{"compound": "baddeleyite-type HfO2", "system": "Ti_Hf, charge +1, spin 1/2, about C1 symmetry, nucleus: O with 3 Hf at 2.05 to 2.12 Å, 2.73 Å from the atom with the most spin", "method": "r2SCAN on HSE06 geometries", "remark": "in a test radical the isotropic part was over 25% off the all-electron value", "isotropic ¹⁷O hyperfine constant A_iso [MHz]": -4.62, "electron–nuclear dipolar coupling constant T for ¹⁷O (A∥ = A_iso + 2T) [MHz]": -6.24}
{"compound": "α-quartz SiO2", "space_group": "P3221", "system": "Fe_Si, charge -2, spin 2, about C2 symmetry, nucleus: O with 1 Si at 1.55 Å and 1 Fe at 1.95 Å, 1.95 Å from the atom with the most spin, mean of 2 alike", "method": "r2SCAN on HSE06 geometries", "remark": "in a test radical the isotropic part was over 25% off the all-electron value", "isotropic ¹⁷O hyperfine constant A_iso [MHz]": -11.9, "electron–nuclear dipolar coupling constant T for ¹⁷O (A∥ = A_iso + 2T) [MHz]": -1.32}